{"formula": "monoclinic Ca6S5", "sg": "C2/m", "xc": "DFT (PBEsol)", "calculated largest energy gap near the Fermi level [eV]": 1.919, "calculated energy of the lowest unoccupied state relative to the highest occupied state [eV]": 0.099}
{"formula": "trigonal ordered LiBa0.5Sr0.5Sb", "sg": "P-3m1", "case": "(11-20) face, film 7.2 angstroms in thickness", "xc": "hybrid DFT (HSE06)", "mean nearest-neighbour distance [Å]": 2.944, "height difference between the highest and lowest nuclei in the film [Å]": 5.742, "shortest nearest-neighbor distance [Å]": 2.692}
{"formula": "tetragonal Ti5Al11", "sg": "P4mm", "case": "neutral Vac_Ti defect (site 4 of 5), calculated in a cell of 32 atoms", "xc": "DFT (PBEsol)", "N(E) within ~0.4 eV of EF [states/eV per atom]": 0.463}
{"formula": "trigonal Ba2YS3", "sg": "P-3m1", "case": "(10-10) face, film 14.4 angstroms in thickness", "xc": "DFT-LDA", "calculated band gap [eV]": 0.00}